hexagonal Ga2Ce (No. 191), (11-20) surface, 6.3 Å thin film / HSE / electronic density of states near the Fermi level (within about 0.2 eV): 0.627 states/eV per atom / spin polarisation near the Fermi level: 13.12 % / maximum local spin moment: 1.071 μB
La2O (P4/mmm), (110) surface, 7.7 Å film / BEEF-vdW (remark: doubtful) / electronic density of states near the Fermi level (within about 0.2 eV): 0.980 states/eV per atom
Ti4FePd3 (P4/mmm), (110) surface, 6.0 Å film / GGA-PBEsol / electronic density of states near the Fermi level (within about 0.2 eV): 1.058 states/eV per atom
Sc4RuAg3 (P4/mmm), (110) surface, 11.5 Å film / SOGGA / electronic density of states near the Fermi level (within about 0.2 eV): 0.898 states/eV per atom
tetragonal Ga2Ag2Ca (No. 129), (100) surface, 6.4 Å thin film / GAM (remark: doubtful) / electronic density of states near the Fermi level (within about 0.2 eV): 0.500 states/eV per atom
orthorhombic NiPt6Mn2 (No. 69), (001) surface, 11.6 Å thin film / GGA-PBEsol (remark: not the ground state) / electronic density of states near the Fermi level (within about 0.2 eV): 1.078 states/eV per atom / spin polarisation near the Fermi level: 33.70 % / maximum local spin moment: 3.837 μB
Hf2TaS4Se2 (C2/m), sheet, 4 layers / r2SCAN+SOC / electronic density of states near the Fermi level (within about 0.2 eV): 0.335 states/eV per atom
rhombohedral NbZr2HfN4 (No. 166), (11-20) surface, 4.8 Å thin film / TM / electronic density of states near the Fermi level (within about 0.2 eV): 0.671 states/eV per atom